Simulation summary

α-WB; LDA; formation enthalpy: -0.42 eV atom⁻¹ [experiment: formation enthalpy = -66.1 kJ/mol, or -0.343 eV/atom (tetragonal, 298 K)]
tetragonal ordered BeTe0.5Se0.5 (I-42d, no. 122); HSE06+D3; formation enthalpy: -0.67 eV atom⁻¹
monoclinic Al2Ge2O7 (C2/c, no. 15); HSE06; formation enthalpy: -2.36 eV atom⁻¹
trigonal CeMo2O8 (P-3m1, no. 164); r2SCAN+D4; formation enthalpy: -2.52 eV atom⁻¹
rhombohedral Sc6NpO12 (R-3, no. 148); r²SCAN; formation enthalpy: -3.69 eV atom⁻¹
orthorhombic Sr3CuFe2O8 (Pmm2, no. 25); r2SCAN+U; formation enthalpy: -2.17 eV atom⁻¹
AgIn5Se4S4 (P-42m); r2SCAN+rVV10; formation enthalpy: -0.64 eV atom⁻¹
monoclinic DyCl3 (C2/m, no. 12); r2SCAN+rVV10; formation enthalpy: -2.68 eV atom⁻¹ [experiment: formation enthalpy = -989 kJ/mol, or -2.56 eV/atom (monoclinic AlCl3 type, 298 K, calorimetry)]
CsP3O8 (P-3); r2SCAN+rVV10; formation enthalpy: -2.31 eV atom⁻¹
cubic MnCr2O4 (Fd-3m, no. 227); r2SCAN+U+rVV10; formation enthalpy: -2.34 eV atom⁻¹
orthorhombic Mn5GeSi2 (Amm2, no. 38); r²SCAN; formation enthalpy: -0.31 eV atom⁻¹
trigonal BaMn2Bi2 (P-3m1, no. 164); r²SCAN; formation enthalpy: -0.50 eV atom⁻¹
rhombohedral InAl(BO3)2 (R-3, no. 148); r²SCAN; formation enthalpy: -2.63 eV atom⁻¹
triclinic Li3V2(HPO4)2(PO4)2 (P1, no. 1); r2SCAN+U; formation enthalpy: -2.40 eV atom⁻¹
trigonal ZrSnSe4 (P-3m1, no. 164); r2SCAN+rVV10; formation enthalpy: -1.01 eV atom⁻¹
columbite-type SnO2; r²SCAN; formation enthalpy: -1.85 eV atom⁻¹ [experiment: SnO2 (rutile, P42/mnm): formation enthalpy = -138.8 kcal/mol]
enargite (Cu3AsS4); HSE06; formation enthalpy: -0.30 eV atom⁻¹ [experiment: formation enthalpy = -179 kJ/mol (enargite, 298.15 K)]
double perovskite Cs2KInF6; r²SCAN; formation enthalpy: -3.02 eV atom⁻¹
rhombohedral NaAcS2 (R-3m, no. 166); r²SCAN; formation enthalpy: -2.10 eV atom⁻¹
rhombohedral CaMgS2 (R-3m, no. 166); r2SCAN+rVV10; formation enthalpy: -2.06 eV atom⁻¹
orthorhombic Ti5Ir (Cmmm, no. 65); r²SCAN; formation enthalpy: -0.36 eV atom⁻¹
cubic Y3HfN4 (Pm-3m, no. 221); r²SCAN; formation enthalpy: -1.92 eV atom⁻¹
tetragonal LiIn2PS2 (I-4m2, no. 119); r2SCAN+rVV10; formation enthalpy: -0.85 eV atom⁻¹
triclinic MgVO3 (P-1, no. 2); r2SCAN+U; formation enthalpy: -2.73 eV atom⁻¹
tetragonal ScMgMo (P4/nmm, no. 129); r²SCAN; formation enthalpy: -0.03 eV atom⁻¹
tetragonal Hf3Te2 (I4/mmm, no. 139); optB86b-vdW; formation enthalpy: -0.61 eV atom⁻¹
NaCl-type HgTe; r2SCAN+rVV10; formation enthalpy: -0.07 eV atom⁻¹ [experiment: HgTe (F-43m): formation enthalpy = -0.176 eV/atom (298 K)]
As2OS2 (P-1); r2SCAN+D4; formation enthalpy: -0.48 eV atom⁻¹
tapiolite-(Mn) (MnTa2O6); r²SCAN; formation enthalpy: -2.89 eV atom⁻¹
tetragonal Rh2TiSn (I4/mmm, no. 139); r²SCAN; formation enthalpy: -0.78 eV atom⁻¹
rhombohedral YSc2 (R-3m, no. 166); r²SCAN; formation enthalpy: 0.06 eV atom⁻¹
Ca4InGe4 (C2/c); r²SCAN; formation enthalpy: -0.69 eV atom⁻¹